{"formula": "CHf2Si", "sg": "No. 166", "case": "+2% biaxial strain parallel to (0001)", "xc": "PBE", "remark": "doubtful", "energy difference ΔE with respect to the unstrained lattice [meV atom⁻¹]": 9.247}
{"formula": "InSe", "case": "sheet", "xc": "LDA", "mean in-plane stiffness (2D Young's modulus) [N/m]": 52.43}